- antipolar orthorhombic (Pbca) ZrO2 with Sc on 9.38% of the cation sites and V on 9.38% of the cation sites, stress-free, one quasi-random Zr26Sc3V3O64 cell: r2SCAN+rVV10 (remark: not checked against measurements) energy relative to the polar orthorhombic Pca2_1 phase 18.3 meV per formula unit
- antipolar orthorhombic (Pbca) HfO2 with Gd on 12.5% of the cation sites and F on 6.25% of the anion sites, stress-free, one quasi-random Hf28Gd4O60F4 cell: r2SCAN+rVV10 (remark: not checked against measurements) energy relative to the polar orthorhombic Pca2_1 phase -14.3 meV per formula unit
- antipolar o-HfO2 (Pbca) with 6.25% of cation sites occupied by La and 6.25% by V, σ = 0, single SQS configuration, Hf28La2V2O64: PBEsol (remark: not checked against measurements) energy relative to the polar orthorhombic Pca2_1 phase 2.7 meV per formula unit
- antipolar o-Hf0.5Zr0.5O2 (Pbca) with 9.38% of cation sites occupied by Y and 9.38% by V, σ = 0, single SQS configuration, Hf13Zr13Y3V3O64: HSE06 on r2SCAN+rVV10 geometries (remark: not checked against measurements; the polar phase is strongly distorted) energy relative to the polar orthorhombic Pca2_1 phase 47.3 meV per formula unit
- tetragonal (P42/nmc) Hf0.75Zr0.25O2 with La on 12.5% of the cation sites and compensating vacancies on 3.12% of the O sites, stress-free, one quasi-random Hf21Zr7La4O62 cell: PBEsol (remark: the same calculation in r2SCAN+rVV10 missed its lab check; the tetragonal cell is distorted, and is tetragonal only on average; nearer to cubic than to tetragonal) energy relative to the polar orthorhombic Pca2_1 phase -22.4 meV per formula unit
- m-phase ZrO2 (P21/c), Mg dopant at 3.12% of cation sites, O vacancies at 1.56% (charge-compensating) and 3.12% (uncompensated) of O sites, σ = 0, single SQS configuration, Zr31MgO61: LDA (remark: not checked against measurements) energy relative to the polar orthorhombic Pca2_1 phase -28.7 meV per formula unit
- HfO2, tetragonal, S.G. P42/nmc, cation sites 3.12% La and 3.12% P, σ = 0, single SQS configuration, Hf30LaPO64: r2SCAN (remark: the same calculation in r2SCAN+rVV10 missed its lab check; the tetragonal cell is distorted, and is tetragonal only on average) energy relative to the polar orthorhombic Pca2_1 phase -10.8 meV per formula unit
- Gd-doped, O-deficient tetragonal Hf0.75Zr0.25O2 (P42/nmc) with Gd on 12.5% of cation sites and compensating vacancies on 3.12% of O sites, σ = 0, single SQS configuration, Hf21Zr7Gd4O62: r2SCAN (remark: the same calculation in r2SCAN+rVV10 missed its lab check; the tetragonal cell has distorted in this method; nearer to cubic than to tetragonal) energy relative to the polar orthorhombic Pca2_1 phase -2.6 meV per formula unit
- antipolar orthorhombic (Pbca) Hf0.25Zr0.75O2 with Sr on 6.25% of the cation sites and compensating vacancies on 3.12% of the O sites, stress-free, one quasi-random Zr23Hf7Sr2O62 cell: PBEsol (remark: not checked against measurements) energy relative to the polar orthorhombic Pca2_1 phase -17.6 meV per formula unit
- monoclinic (P21/c) Hf0.5Zr0.5O2 with La on 6.25% of the cation sites, compensating vacancies on 1.56% of the O sites and uncompensated vacancies on 1.56% of the O sites, stress-free, one quasi-random Hf15Zr15La2O62 cell: LDA (remark: not checked against measurements) energy relative to the polar orthorhombic Pca2_1 phase -14.3 meV per formula unit
- Tb-doped, O-deficient tetragonal HfO2 (P42/nmc) with Tb on 12.5% of cation sites and compensating vacancies on 3.12% of O sites, σ = 0, single SQS configuration, Hf28Tb4O62: PBEsol (remark: the same calculation in r2SCAN+rVV10 missed its lab check; the tetragonal cell is distorted, and is tetragonal only on average) energy relative to the polar orthorhombic Pca2_1 phase -11.7 meV per formula unit
- non-polar orthorhombic HfO2 (space group Pbcn) co-doped with 6.25 cat.% Sc and 6.25 cat.% P, σ = 0, single SQS configuration, Hf28Sc2P2O64: r2SCAN (remark: not checked against measurements) energy relative to the polar orthorhombic Pca2_1 phase 27.4 meV per formula unit